Calculated properties

| crystal | space group | functional | result |
|---|---|---|---|
| Pt4ZrCa2Ge3 | P-4m2, #115 | r2SCAN | per-atom electron population of the occupied Zr(4d) states 3.1; Zr 4d-band center vs. E_F (occupied states) -2.89 eV; per-atom electron population of the occupied Pt(5d) states 9.0; Pt 5d-band center vs. E_F (occupied states) -3.98 eV; per-atom electron population of the occupied Ge(4s) states 1.5; Ge 4s-band center vs. E_F (occupied states) -9.34 eV |
| Mo5Ge3 | I4/mcm, #140 | r2SCAN | per-atom electron population of the occupied Mo(4d) states 5.3; Mo 4d-band center vs. E_F (occupied states) -2.99 eV; per-atom electron population of the occupied Ge(4s) states 1.2; Ge 4s-band center vs. E_F (occupied states) -10.25 eV; per-atom electron population of the occupied Ge(4p) states 2.8; Ge 4p-band center vs. E_F (occupied states) -4.57 eV |
| Ru5Nb2TaB2 | P4/mbm, #127 | r2SCAN | per-atom electron population of the occupied Ta(5d) states 3.7; Ta 5d-band center vs. E_F (occupied states) -3.54 eV; per-atom electron population of the occupied Nb(4d) states 3.9; Nb 4d-band center vs. E_F (occupied states) -2.94 eV; per-atom electron population of the occupied Ru(4d) states 7.2; Ru 4d-band center vs. E_F (occupied states) -3.34 eV |
| AuSr2 | Cmc21, #36 | r2SCAN | per-atom electron population of the occupied Au(5d) states 9.9; Au 5d-band center vs. E_F (occupied states) -4.75 eV |
| Ga3AgPt4Sr2 | P-4m2, #115 | r2SCAN | per-atom electron population of the occupied Pt(5d) states 9.1; Pt 5d-band center vs. E_F (occupied states) -3.39 eV; per-atom electron population of the occupied Ag(4d) states 9.8; Ag 4d-band center vs. E_F (occupied states) -4.91 eV; per-atom electron population of the occupied Ga(4s) states 1.4; Ga 4s-band center vs. E_F (occupied states) -6.71 eV |
| CdTbCsSe3 | Cmcm, #63 | r2SCAN+rVV10 | per-atom electron population of the occupied Cs(5p) states 6.0; occupied Cs 5p band centre relative to the VBM -7.91 eV; per-atom electron population of the occupied Tb(5d) states 1.9; per-atom electron population of the occupied Cd(4d) states 10; occupied Cd 4d band centre relative to the VBM -8.06 eV; per-atom electron population of the occupied Se(4p) states 4.9 |
| SnLi2KF8 | P-1, #2 | r2SCAN | per-atom electron population of the occupied F(2p) states 5.6; occupied F 2p band centre relative to the VBM -1.74 eV |
| ZnKCs2F6 | Fm-3m, #225 | r2SCAN | per-atom electron population of the occupied F(2p) states 5.7; F 2p-band center vs. E_F (occupied states) -1.68 eV |
| Ir3Ge2P2 | P21/c, #14 | r2SCAN | per-atom electron population of the occupied Ir(5d) states 7.9; Ir 5d-band center vs. E_F (occupied states) -3.75 eV; per-atom electron population of the occupied Ge(4s) states 1.5; Ge 4s-band center vs. E_F (occupied states) -8.89 eV; per-atom electron population of the occupied Ge(4p) states 2.6; Ge 4p-band center vs. E_F (occupied states) -3.82 eV |
| Sb3SeI7 | P3m1 | r2SCAN+rVV10 | per-atom electron population of the occupied Sb(5s) states 2.0; occupied Sb 5s band centre relative to the VBM -8.12 eV; per-atom electron population of the occupied Sb(5p) states 2.4; per-atom electron population of the occupied Se(4p) states 4.4; occupied Se 4p band centre relative to the VBM -2.33 eV; per-atom electron population of the occupied I(5p) states 5.2 |
| C12H16ClN5O2S | P-1 | r2SCAN+rVV10 | per-atom electron population of the occupied C(2p) states 2.7; occupied C 2p band centre relative to the VBM -5.33 eV; per-atom electron population of the occupied H(1s) states 0.6; occupied H 1s band centre relative to the VBM -5.94 eV; per-atom electron population of the occupied O(2p) states 4.7; occupied O 2p band centre relative to the VBM -3.97 eV |
| Pt3TeO8 | P63mc | r2SCAN | per-atom electron population of the occupied O(2p) states 4.7; occupied O 2p band centre relative to the VBM -5.08 eV |
| Al5Au3Zr2 | Cmc21, #36 | r2SCAN | per-atom electron population of the occupied Zr(4d) states 3.2; Zr 4d-band center vs. E_F (occupied states) -2.43 eV; per-atom electron population of the occupied Au(5d) states 9.5; Au 5d-band center vs. E_F (occupied states) -6.47 eV; per-atom electron population of the occupied Al(3p) states 2.4; Al 3p-band center vs. E_F (occupied states) -4.06 eV |
| Sn12Pd4La | Im-3, #204 | r2SCAN | per-atom electron population of the occupied La(5d) states 2.1; La 5d-band center vs. E_F (occupied states) -2.24 eV; per-atom electron population of the occupied La(4f) states 0.2; La 4f-band center vs. E_F (occupied states) -1.10 eV; per-atom electron population of the occupied Pd(4d) states 9.3; Pd 4d-band center vs. E_F (occupied states) -3.68 eV |
| Np3MnK4Te8 | R-3m, #166 | r2SCAN+rVV10 | per-atom electron population of the occupied K(3p) states 6.0; K 3p-band center vs. E_F (occupied states) -14.19 eV; per-atom electron population of the occupied Mn(3d) states 5.3; Mn 3d-band center vs. E_F (occupied states) -3.37 eV; per-atom electron population of the occupied Np(6d) states 2.1; per-atom electron population of the occupied Np(5f) states 4.1 |
| GaAg4Sc5 | P4/mmm, #123 | r2SCAN | per-atom electron population of the occupied Sc(3d) states 1.9; Sc 3d-band center vs. E_F (occupied states) -1.80 eV; per-atom electron population of the occupied Ag(4d) states 9.7; Ag 4d-band center vs. E_F (occupied states) -5.37 eV; per-atom electron population of the occupied Ga(4s) states 1.3; Ga 4s-band center vs. E_F (occupied states) -6.56 eV |
| PbPd2Y2 | P4/mbm, #127 | r2SCAN | per-atom electron population of the occupied Y(4d) states 1.9; Y 4d-band center vs. E_F (occupied states) -2.50 eV; per-atom electron population of the occupied Pd(4d) states 9.3; Pd 4d-band center vs. E_F (occupied states) -3.42 eV; per-atom electron population of the occupied Pb(6s) states 1.5; Pb 6s-band center vs. E_F (occupied states) -8.95 eV |
| AlPdRh | I4mm, #107 | r2SCAN | per-atom electron population of the occupied Rh(4d) states 8.5; Rh 4d-band center vs. E_F (occupied states) -2.32 eV; per-atom electron population of the occupied Pd(4d) states 9.3; Pd 4d-band center vs. E_F (occupied states) -3.31 eV; per-atom electron population of the occupied Al(3p) states 2.0; Al 3p-band center vs. E_F (occupied states) -4.27 eV |
| SnGaPd2Sr | P4/nmm, #129 | r2SCAN | per-atom electron population of the occupied Pd(4d) states 9.4; Pd 4d-band center vs. E_F (occupied states) -3.31 eV; per-atom electron population of the occupied Ga(4s) states 1.3; Ga 4s-band center vs. E_F (occupied states) -6.37 eV; per-atom electron population of the occupied Ga(4p) states 2.2; Ga 4p-band center vs. E_F (occupied states) -2.69 eV |
| RhAsSe | P213, #198 | r2SCAN | per-atom electron population of the occupied Se(4p) states 4.2; occupied Se 4p band centre relative to the VBM -3.75 eV |
| zinc citrate dihydrate | P-1, #2 | r2SCAN+rVV10 | per-atom electron population of the occupied Zn(3d) states 10; occupied Zn 3d band centre relative to the VBM -4.09 eV; per-atom electron population of the occupied H(1s) states 0.5; occupied H 1s band centre relative to the VBM -5.50 eV; per-atom electron population of the occupied C(2p) states 2.3; occupied C 2p band centre relative to the VBM -5.18 eV |
| AgPd4La2P3 | P-4m2, #115 | r2SCAN | per-atom electron population of the occupied Ag(4d) states 9.8; Ag 4d-band center vs. E_F (occupied states) -5.12 eV; per-atom electron population of the occupied P(3p) states 3.7; P 3p-band center vs. E_F (occupied states) -3.80 eV |
| InCo2Y2 | C2/c, #15 | r2SCAN | per-atom electron population of the occupied In(5p) states 2.6; In 5p-band center vs. E_F (occupied states) -2.22 eV |
| CuRhNi2Sc4 | R-3m, #166 | r2SCAN | per-atom electron population of the occupied Cu(3d) states 9.7; Cu 3d-band center vs. E_F (occupied states) -3.45 eV |